Task: estimate the r²SCAN result for Cu (Fm-3m) (in shear on (111) along [11-2], other stresses relaxed).
Answer: ε⊥ (normal to the slip plane) at shear strain γ = 15.8% 0.3 % and ε⊥ (normal to the slip plane) at shear strain γ = 17.5% 0.2 %

Task: estimate the rev-vdW-DF2 result for PH* + * → H* + P* on Ru(0001), with * a surface site (remark: not checked against measurements).
Answer: ΔrE for separately adsorbed species -0.60 eV

Q: What does RPBE at r²SCAN's lattice give for the C–Si complex (CO–SiHf) in monoclinic HfO₂ (P2₁/c) (charge -2, at a 4-fold site of O, C1 symmetry, local vibrational mode: the 2nd highest of 2, shared by the defect's Si and C) (remark: its lab check passed, but had no case like this; may lie within the host's longitudinal optical band)?
A: The mode frequency (harmonic) is 856 cm-1.

Q: What does HSE06 on r²SCAN+rVV10 geometries give for wurtzite Al0.83Sc0.17N with Gd on 2.08% of the cation sites (stress-free, one quasi-random Al39Sc8GdN48 cell, lowest unconstrained path found for polarization reversal in 48 formula units) (remark: not checked against measurements)?
A: The activation barrier for ferroelectric switching is 73.1 meV per formula unit.

Q: What does rev-vdW-DF2 give for the band of the antisymmetric Zn-F stretch of F bonded to three Zn (mixed with the skeletal bend at Zn bonded to four F and O; skeletal bend at Zn bonded to two F and two O; 12 modes per cell) on fluorinated wurtzite ZnO(10-10), with 11.9 F per nm² (1.3 nm² cell) (remark: not checked against measurements; less sure, as it couples to atoms that were held)?
A: The infrared intensity per cell for polarization perpendicular to the surface is 21 km/mol.

Q: What does ωB97M-V//PBE0-D3(BJ) give for the gas-phase reaction Ru(chd)(CO)3 → Ru(CO)3 + chd (chd: 1,3-cyclohexadiene) (remark: not checked against measurements)?
A: The bond strength as the dissociation enthalpy at T = 298 K is 269.5 kJ mol⁻¹, the free energy change ΔG for the reaction at 298 K, 1 bar is 208 kJ mol⁻¹, the free energy change ΔG for the reaction at 500 K, 1 bar is 165 kJ mol⁻¹ and the free energy change ΔG for the reaction at 700 K, 1 bar is 122 kJ mol⁻¹.

Q: What does HSE06 ΔSCF on r²SCAN+rVV10 geometries give for a Cl atom (in Cl3Hf; bonded to Hf) of the adsorbed product of the step HfCl4 → HfCl3* + Cl* on bare Cu2O(111) (coverage 0.81 per nm²) (remark: its lab check passed, but had no case like this; another termination may be more stable; the surface is metastable, as it has a lower form; the product may have lower forms; less sure, as electrons probably drifted into a level that the hole pulls down)?
A: The EB(Cl 2p3/2) (adsorbate-free surface E_vac = 0, calibrated to one experimental line) is 203.54 eV.

Q: What does PBE0-D3(BJ)//ωB97X-D3(BJ) give for the gas-phase dissociative ionization e⁻ + ZnCl2(OMe2) → ZnCl(OMe2)⁺ + Cl + 2 e⁻ (remark: not checked against measurements)?
A: The thermochemical threshold Eth(0 K) is 10.91 eV.